RbPdRhF₆ (space group Imma, #74) / DFT-r2SCAN / m_e*[010]: 0.86 m₀